[MACE-MPA-0 (machine-learned potential)] Ta6Co7 (space group R-3m, No. 166): lowest optical phonon at the zone centre (negative if imaginary) = 52.48 cm⁻¹
[DFT-PBEsol] Ag2SiSe3 (space group P21/c): lowest optical phonon at the zone centre (negative if imaginary) = 29.66 cm⁻¹
[DFT-PBEsol] FePtCu2 (space group I-4m2, No. 119): lowest optical phonon at the zone centre (negative if imaginary) = 147.4 cm⁻¹
[PET-MAD-S 1.6 (machine-learned potential)] NbReS2Te2 (space group Imm2, No. 44): lowest optical phonon at the zone centre (negative if imaginary) = 73.47 cm⁻¹
[PET-OMat-S (machine-learned potential)] AuCu4 (space group I4/m, No. 87): lowest optical phonon at the zone centre (negative if imaginary) = 112.3 cm⁻¹
[PET-OMAD-S (machine-learned potential)] Zr2Rh2Au (space group P4/mbm): lowest optical phonon at the zone centre (negative if imaginary) = 61.99 cm⁻¹
[PET-MAD-S 1.6 (machine-learned potential)] Zr4IrPt (space group P4/mcc, No. 124): lowest optical phonon at the zone centre (negative if imaginary) = 67.64 cm⁻¹
[MACE-MPA-0 (machine-learned potential)] Hf2Co3Ge (space group P63/mmc, No. 194): lowest optical phonon at the zone centre (negative if imaginary) = 64.57 cm⁻¹
[PET-OMat-S (machine-learned potential)] Pb3ZnSTe3 (space group Amm2, No. 38): lowest optical phonon at the zone centre (negative if imaginary) = 28.97 cm⁻¹
[MACE-MPA-0 (machine-learned potential)] FeNi5 (space group Cmmm, No. 65): lowest optical phonon at the zone centre (negative if imaginary) = 162.5 cm⁻¹
[PET-OMat-S (machine-learned potential)] Fe2Co3Ni2 (space group R3m, No. 160): lowest optical phonon at the zone centre (negative if imaginary) = 50.85 cm⁻¹
[DFT-PBEsol] ordered In0.8Al0.2As0.4Sb0.6 (space group Imm2, No. 44): lowest optical phonon at the zone centre (negative if imaginary) = 31.86 cm⁻¹